DFT results

Calculations on the Mg_{Hf}–H_{i} complex in monoclinic HfO2 in #14 (net spin 1 μB at charge -2 and 0 μB at charge -3, in a metastable form at charge -2) with HISS (remark: one charge is never the lowest (negative U); the pair isn't bound at some charges; one vibration describes it poorly; the host also self-traps holes; such values missed their lab check) yield an emission width at 0 K (hole capture at charge -3) of 0.51 eV.